Calculations on polar o-HfO2 co-doped on the cation sublattice with Al (6.25%) and Nb (6.25%) (stress-free, one quasi-random Hf28Al2Nb2O64 cell, lowest unconstrained path found for polarization reversal in 32 formula units) with LDA (remark: not checked against measurements) yield a polarization reversal barrier of 40.3 meV per formula unit.
With r2SCAN+rVV10, we obtain for La-doped wurtzite Al0.67Sc0.33N with La on 16.7% of cation sites ((0001) film at -1% biaxial strain, one quasi-random Al24Sc16La8N48 cell, lowest unconstrained path found for polarization reversal in 48 formula units) (remark: not checked against measurements) a polarization reversal barrier of 36.5 meV per formula unit.
With r²SCAN, we obtain for HfO2, polar orthorhombic phase (Pca21) ((111) film at -1% biaxial strain, uniform polarization reversal with oxygen crossing the cation planes, through Pbcm) (remark: not checked against measurements) a polarization reversal barrier of 176.3 meV per formula unit and a ½ΔP on switching, c-axis component of 68.2 μC cm⁻².
With r2SCAN+rVV10, we obtain for Al-doped polar orthorhombic HfO2 (Pca2₁) with Al on 6.25% of cation sites and charge-compensating vacancies on 1.56% of O sites ((001) film at -1% biaxial strain, one quasi-random Hf30Al2O63 cell, uniform polarization reversal with the polar and spacer layers swapping roles) (remark: not checked against measurements) a polarization reversal barrier of 62.0 meV per formula unit, an end-point energy difference of the switching path (final minus initial) at fixed dopant arrangement of 27.3 meV per formula unit and a ½ΔP on switching, c-axis component of 48.4 μC cm⁻².
With r2SCAN+rVV10, we obtain for polar orthorhombic (Pca21) ZrO2 with Ti on 6.25% of the cation sites ((111) film at +2% biaxial strain, one quasi-random Zr30Ti2O64 cell, uniform polarization reversal through the tetragonal structure) (remark: not checked against measurements) a polarization reversal barrier of 32.2 meV per formula unit, an end-point energy difference of the switching path (final minus initial) at fixed dopant arrangement of 8.6 meV per formula unit, a ½ΔP on switching, c-axis component of 44.7 μC cm⁻² and an out-of-plane spontaneous polarization of 25.5 μC cm⁻².
With LDA, we obtain for Y,Si-codoped polar orthorhombic (Pca2_1) ZrO2 with Y on 6.25% and Si on 3.12% of the cation sites and compensating vacancies on 1.56% of the O sites (stress-free, one quasi-random Zr29Y2SiO63 cell, lowest unconstrained path found for polarization reversal in 32 formula units) (remark: not checked against measurements; its saddle is one of uniform reversal) a polarization reversal barrier of 32.8 meV per formula unit.
Calculations on wurtzite GaN with B on 4.17% of the cation sites ((0001) film at +3% biaxial strain, one quasi-random Ga46B2N48 cell, lowest unconstrained path found for polarization reversal in 48 formula units) with r²SCAN (remark: not checked against measurements) yield a polarization reversal barrier of 95.5 meV per formula unit.
With r2SCAN+rVV10, we obtain for polar orthorhombic (Pca21) HfO2 with 12.5% Ce on the cation sites, the dopants filling adjacent cation planes in turn, normal to the a axis (stress-free, Hf28Ce4O64 cell, uniform polarization reversal with the polar and spacer layers swapping roles) (remark: not checked against measurements; another path to the same state is lower) a polarization reversal barrier of 88.1 meV per formula unit.
With r2SCAN+rVV10, we obtain for Gd-doped polar orthorhombic Hf0.5Zr0.5O2 (Pca2₁) with Gd on 6.25% of cation sites and charge-compensating vacancies on 1.56% of O sites ((111) film at -2% biaxial strain, one quasi-random Hf15Zr15Gd2O63 cell, lowest unconstrained path found for polarization reversal in 32 formula units) (remark: not checked against measurements) a polarization reversal barrier of 32.6 meV per formula unit.
With LDA, we obtain for Lu-doped polar orthorhombic HfO2 (Pca2₁) with Lu on 12.5% of cation sites and charge-compensating vacancies on 3.12% of O sites (stress-free, one quasi-random Hf28Lu4O62 cell, lowest unconstrained path found for polarization reversal in 32 formula units) (remark: not checked against measurements) a polarization reversal barrier of 28.8 meV per formula unit.
With GGA-PBEsol, we obtain for Ca-doped wurtzite ZnO with Ca on 50% of cation sites (stress-free, one quasi-random Zn24Ca24O48 cell, lowest unconstrained path found for polarization reversal in 48 formula units) (remark: not checked against measurements) a polarization reversal barrier of 12.9 meV per formula unit.
Calculations on B-doped wurtzite AlN with B on 12.5% of cation sites (stress-free, one quasi-random Al42B6N48 cell, lowest unconstrained path found for polarization reversal in 48 formula units) with r²SCAN (remark: not checked against measurements) yield a polarization reversal barrier of 78.1 meV per formula unit.